Computed values

| crystal | system | functional | remark | Bader charge of the reacting W atom at the transition state [e] | Bader charge of the reacting O atom at the transition state [e] | Bader charge of the reacting Mo atom at the transition state [e] | Bader charge of the reacting N atom at the transition state [e] |
|---|---|---|---|---|---|---|---|
| bare W(110) surface | reaction [C2H5O]* + Mo(NtBu)2(NMe2)2 → NMe2* + [C2H5O]Mo(NtBu)2(NMe2) (Mo(NtBu)2(NMe2)2 = bis(tert-butylimido)bis(dimethylamido)molybdenum) at a full inhibitor layer of ethanol (bound by EtOH → C2H5O* + ½ H2; 6.7 per nm²), less one molecule per cell,, 1.48 nm² supercell | r2SCAN+rVV10 | an inhibitor lifts off the surface, over an unknown barrier; an unconfirmed saddle; the reference layer relaxed to a lower form | 0.39 | -1.15 | 2.32 | -1.11 |